| Crystal | System | Theory | Remark | Result |
|---|---|---|---|---|
| a free-standing (101) film of 12 cation layers cut from polar orthorhombic (Pca21) HfO2 | polar axis c, with 1 × (F⁻ added on the positive face and O replaced by F on the negative face) per 36 Å² cell | r2SCAN+rVV10 | not checked against measurements | average bond length in cation layer 7 from the positive polar surface 2.131 Å; average bond length in cation layer 8 from the positive polar surface 2.130 Å; average bond length in cation layer 9 from the positive polar surface 2.128 Å; average bond length in cation layer 10 from the positive polar surface 2.129 Å; average bond length in cation layer 11 from the positive polar surface 2.127 Å; average bond length in cation layer 12 from the positive polar surface 2.046 Å |
| a free-standing (101) film of 8 cation layers cut from polar orthorhombic (Pca21) ZrO2 | polar axis c, with 2 × (O replaced by 2 F) on each face per 37 Å² cell | r2SCAN+rVV10 | not checked against measurements; it may have no barrier to the lower form; only metastable | average bond length in cation layer 7 from the positive polar surface 2.146 Å; average bond length in cation layer 8 from the positive polar surface 2.053 Å |
| a free-standing (101) film of 8 cation layers cut from polar orthorhombic (Pca21) Hf0.5Zr0.5O2 | polar axis c, Hf and Zr in alternate planes, at +1.5% biaxial strain, bare | r2SCAN+rVV10 | not checked against measurements; it may have no barrier to the lower form; only metastable | average bond length in cation layer 7 from the positive polar surface 2.107 Å; average bond length in cation layer 8 from the positive polar surface 2.049 Å |